We ran r²SCAN on BaCaMg2Bi4 (Imma, orthorhombic) and found that its average bond length from Ca to its 12 closest atoms is 3.765 angstrom.